Calculated properties

CuAu-type copper indium sulfide, Sb_In, substituted fraction x = 1/8
functional: r²SCAN
substitutional energy: 2.3 eV

Pb3SSe2 (space group P-1), P substituting for Se (site 1 of 2), 1 in 8
functional: r2SCAN+rVV10+SOC
remark: doubtful
substitutional energy: 1.6 eV

TiPo (space group P63/mmc), Mn_Ti, substituted fraction x = 1/18
functional: r²SCAN
remark: doubtful: the cell isn't fully relaxed
substitutional energy: -5.1 eV

NaAg2Cl3 (space group I4/mmm), Br substituting for Cl (next to 5 Ag and 1 Na), 1 in 15
functional: r²SCAN
substitutional energy: 0.2 eV

In3Ni2 (space group P-3m1), Lu_In (11-fold site), substituted fraction x = 1/18
functional: MACE-MPA-0 (machine-learned potential)
substitutional energy: -0.5 eV

Pd6HfSc (space group P63/mmc), La_Sc, substituted fraction x = 1/4
functional: GGA-PBEsol
substitutional energy: 0.7 eV

Ir3Cr (space group Pm-3m), In_Cr, substituted fraction x = 1/8
functional: vdW-DF-cx
remark: doubtful: it includes the strain energy of another functional's geometry
substitutional energy: 1.1 eV

TiLa3Sb5 (space group P63/mcm), Mg_Ti, substituted fraction x = 1/4
functional: SevenNet-l3i5 (machine-learned potential)
substitutional energy: 1.0 eV

Nb4Mo5 (space group I4/mmm), Hf substituting for Nb, 1 in 12
functional: WC
remark: doubtful: it includes the strain energy of another functional's geometry
substitutional energy: 0.2 eV

Cd4STe3 (space group Pmm2), Br_S, substituted fraction x = 1/4
functional: r²SCAN
substitutional energy: 0.8 eV

Al3Cu2PdZr2Sc (space group Amm2), In_Pd, substituted fraction x = 1/4
functional: r²SCAN
substitutional energy: 2.3 eV

AgScP2O7 (space group C2), As_P, substituted fraction x = 1/6
functional: GGA-PBEsol
substitutional energy: 3.8 eV